Computed values

- otherwise H-covered Si(110), loss peak (mostly the umbrella of CH3 bonded to Si) in the infrared difference spectrum (after less before, reacting groups only, field normal to the surface, 20 cm-1 line width) of the step SiH2CH3* → SiH* + CH4(g) (at two bonded surface atoms (Si-SiH2CH3 and Si-H)), 1.3 nm² cell: r2SCAN+rVV10 (remark: not checked against measurements; this method's intensities are noisy on Si and Ge, and weak ones by twofold or more; the product may have lower forms) infrared intensity lost (per cell, as that of one line of the same height) 2.1 km/mol
- amorphous SiO₂ with 4.1 OH/nm², loss peak (mostly the O-H stretch of OH bonded to Si; the higher in wavenumber of 2 such) in the infrared difference spectrum (after less before, reacting groups only, field normal to the surface, 20 cm-1 line width) of the step O-H* + Si(nPr)Cl3 → O-Si(nPr)Cl2* + HCl, cell area 1.5 nm²: r2SCAN+rVV10 (remark: not checked against measurements; one small patch, and a learned potential made the glass; the product may have lower forms) infrared intensity lost (per cell, as that of one line of the same height) 60 km/mol
- hydroxylated α-Al2O3(0001), with 15.3 bridging OH per nm², loss peak (mostly the O-H stretch of OH bonded to two Al; the lower in wavenumber of 2 such) in the infrared difference spectrum (after less before, reacting groups only, field normal to the surface, 20 cm-1 line width) of the step O-H* + SiH3(NSi2H6) → O-SiH3* + disilazane, 1.4 nm² cell: r2SCAN+rVV10 (remark: not checked against measurements; the product may have lower forms) infrared intensity lost (per cell, as that of one line of the same height) 7.4 km/mol
- β-Si₃N₄(0001) with surface densities of 6.0 nm⁻² for NH₂ and 6.0 nm⁻² for NH, loss peak (mostly the antisymmetric N-H stretch of weakly hydrogen-bonded NH2 bonded to Si) in the infrared difference spectrum (after less before, reacting groups only, field normal to the surface, 20 cm-1 line width) of the step N-H* + SiH3(NiPr2) → N-SiH3* + HNiPr2, cell area 1.5 nm²: r2SCAN+rVV10 (remark: not checked against measurements; the product may have lower forms) infrared intensity lost (per cell, as that of one line of the same height) 4.8 km/mol